DFT results

GGA-PBEsol predicts that Cd₂MgF₆ (P-3m1) has an atomic volume of 12.1 Å^3/atom.
GGA-PBEsol gives LiVCl₄ (I4₁md) a largest local spin magnetic moment μ_spin of 1.852 Bohr magnetons.
vdW-DF-cx predicts that VSiC₂ (P6₃mc) has an electronic DOS in a window of about ±0.2 eV centered on the Fermi energy of 0.495 states/eV per atom.
GGA-PBEsol predicts that Co₃Pt₂Ni₃ (P-4m2) (-2% biaxial strain in the (001) plane) has a (001) out-of-plane strain of 2.358 %.
r²SCAN gives HfSnGe₄Si₂O₁₆ (Cm) (-2% biaxial strain in the (100) plane) an energy relative to the unstrained structure of 14.31 meV per atom and an average of the two in-plane principal stresses (tension taken as positive) of -11.40 GPa.
HSE06@PBE gives MgZnO₂ (Pmn2₁) (-1% biaxial strain in the (001) plane) a calculated band gap of 3.54 eV. When Mg0.5Zn0.5O (alloy) is measured, the band gap is 4.5 eV (film).
r²SCAN gives PdCd₃ (Pm-3m) an atomic volume of 18.6 Å^3/atom.
GGA-PBEsol predicts that Sr₃Hf₂SnO₉ (P4/mmm) has a calculated band gap of 3.04 eV.